Calculated properties

Formula, Symmetry, Functional, Result
L12-ordered NiPt3, -, DFT (LDA), bulk modulus K 295 GPa
NbRu3O8, "Cmmm, orthorhombic", DFT-PBE, average DOS within approximately ±0.4 eV of the Fermi level 0.544 states/eV per atom
TaNbAsP, Imm2, PET-MAD-S 1.6 (machine-learned potential), Voigt–Reuss–Hill shear modulus 97.21 GPa; Hill-averaged Young's modulus 243.3 GPa
RuAg3, "Cmmm, orthorhombic", PET-OMat-S (machine-learned potential), E_form 0.34 eV atom⁻¹